## Ba2VO4 (P21/c), As substituting for O (site 4 of 4), 1 in 16
DFT (PBEsol) results
electronic DOS in a window of about ±0.4 eV centered on the Fermi energy: 0.399 states/eV per atom
spin polarisation near the Fermi level: 68.41 %
total magnetization of the cell: 3 μB
maximum site-projected spin moment: 0.695 μB

## In2Cu3 (P-3m1), neutral missing indium atom (v(In)), simulation box of 45 atoms
vdW-DF2 results
remark: doubtful
electronic DOS in a window of about ±0.4 eV centered on the Fermi energy: 0.252 states/eV per atom

## Ru5Pt7 (Cm), Ni substituting for Pt (site 1 of 7), 1 in 21
DFT (PBEsol) results
electronic DOS in a window of about ±0.4 eV centered on the Fermi energy: 1.057 states/eV per atom

## CrW4Ta3 (P4/mmm), molybdenum-on-chromium substitution (Mo(Cr)), on 1 of 4 sublattice sites
AM05 results
electronic DOS in a window of about ±0.4 eV centered on the Fermi energy: 0.570 states/eV per atom

## Ir3Ta2Mg2 (R-3m), silver-on-iridium substitution (Ag(Ir)) (11-fold site), on 1 of 12 sublattice sites
r2SCAN+SOC results
electronic DOS in a window of about ±0.4 eV centered on the Fermi energy: 0.358 states/eV per atom

## LaPdP (P63/mmc)
HSE12s results
remark: doubtful
electronic DOS in a window of about ±0.4 eV centered on the Fermi energy: 0.245 states/eV per atom

## Si6CGe5 (Pm), hydrogen-on-germanium substitution (H(Ge)) (site 2 of 5), on 1 of 20 sublattice sites
r2SCAN meta-GGA results
electronic DOS in a window of about ±0.4 eV centered on the Fermi energy: 0.134 states/eV per atom

## Sn2Pd3Ca2 (R3m), neutral missing tin atom (v(Sn)) (11-fold site), simulation box of 28 atoms
DFT (PBEsol) results
electronic DOS in a window of about ±0.4 eV centered on the Fermi energy: 0.491 states/eV per atom

## Pd3ScCa2As4 (P-4m2)
rev-vdW-DF2 results
electronic DOS in a window of about ±0.4 eV centered on the Fermi energy: 0.383 states/eV per atom

## A15 Nb3Te, arsenic-on-niobium substitution (As(Nb)), As doping level: 4.17%
HSE06 hybrid DFT results
electronic DOS in a window of about ±0.4 eV centered on the Fermi energy: 0.413 states/eV per atom

## NbCrN (P4/nmm)
SCAN+rVV10 results
electronic DOS in a window of about ±0.4 eV centered on the Fermi energy: 0.366 states/eV per atom

## MoHfN (P4/nmm), zirconium-on-hafnium substitution (Zr(Hf)), Zr doping level: 12.5%
r2SCAN meta-GGA results
electronic DOS in a window of about ±0.4 eV centered on the Fermi energy: 0.383 states/eV per atom

## UFe2B6 (Immm), C substituting for B (3-fold site), 1 in 18
DFT (PBEsol) results
electronic DOS in a window of about ±0.4 eV centered on the Fermi energy: 0.748 states/eV per atom
spin polarisation near the Fermi level: 20.89 %
total magnetization of the cell: 3.629 μB
maximum site-projected spin moment: 0.903 μB

## Sn6Ru3CoZr6 (P-6)
DFT (PBEsol) results
electronic DOS in a window of about ±0.4 eV centered on the Fermi energy: 0.517 states/eV per atom
energy of mixing ΔE_mix (reference states: Zr3Co2Sn3 and Zr3Ru2Sn3, both in space group P-62m): 3.654 meV atom⁻¹

## Al5Mo (C2/c), yttrium-on-molybdenum substitution (Y(Mo)), on 1 of 6 sublattice sites
HSE06 hybrid DFT results
electronic DOS in a window of about ±0.4 eV centered on the Fermi energy: 0.194 states/eV per atom

## purple plague (gold dialuminide), iron-on-aluminum substitution (Fe(Al)), on 1 of 16 sublattice sites
DFT (PBEsol) results
electronic DOS in a window of about ±0.4 eV centered on the Fermi energy: 0.360 states/eV per atom
spin polarisation near the Fermi level: -8.76 %
total magnetization of the cell: 2.711 μB
maximum site-projected spin moment: 2.875 μB